Calculated properties

With GGA-PBEsol, we obtain for Ni at an interstitial site in cubic BAs (F-43m, no. 216) (neutral) a nickel–boron distance for the 4 closest boron neighbors of 2.11 Å, a k_stretch(Ni–B) for the 4 nearest B atoms of 4.0 eV/Å², a nickel–arsenic distance for the 6 closest arsenic neighbors of 2.45 Å and a k_stretch(Ni–As) for the 6 nearest As atoms of 2.8 eV/Å².